Simulation summary

Formula, Space group, Method, Weight gain in the first step of aluminum uptake [%]
Sc3MgIn4, "I4/mmm, No. 139", DFT-r2SCAN, 8.7